We ran r2SCAN on V₈Al₇ [P4₂/mnm] and found that its ρλ along the worst axis is 42.9 ×10⁻¹⁶ Ω m².
We ran r2SCAN on Li4Ba [P63/mmc] and found that its ρλ along the worst axis is 31.7 ×10⁻¹⁶ Ω m².
When La₂FeAgC [P4/mmm] is calculated with r2SCAN, the ρλ along the worst axis is 33.6 ×10⁻¹⁶ Ω m².
We ran r2SCAN on NiPd2Ag [P4/mmm] and found that its ρλ along the worst axis is 19.5 ×10⁻¹⁶ Ω m².
When BaPdBi₃ [Pmn2₁] is calculated with r2SCAN+rVV10, the ρλ along the worst axis is 26.0 ×10⁻¹⁶ Ω m².
We ran r2SCAN on Y3GaAl3 [Imm2] and found that its ρλ along the worst axis is 39.6 ×10⁻¹⁶ Ω m² and its transport spin polarisation is 23 %.
When Ir₃Se₈ [R3̄] is calculated with r2SCAN, the ρλ along the worst axis is 97.9 ×10⁻¹⁶ Ω m².
We ran r2SCAN on V₅W₄Zn [P4/mmm] and found that its ρλ along the worst axis is 38.3 ×10⁻¹⁶ Ω m².
We ran r2SCAN on BaMgGe2 [Pnma] and found that its ρλ along the worst axis is 119 ×10⁻¹⁶ Ω m².
When K2AgCuCl6 [C2/m] is calculated with r2SCAN+U+rVV10, the ρλ along the worst axis is 194 ×10⁻¹⁶ Ω m².
We ran r2SCAN on Ni4Zn [R-3m] and found that its ρλ along the worst axis is 13.5 ×10⁻¹⁶ Ω m².
When YRhPtSi₂ [P4/nmm] is calculated with r2SCAN, the ρλ along the worst axis is 61.1 ×10⁻¹⁶ Ω m².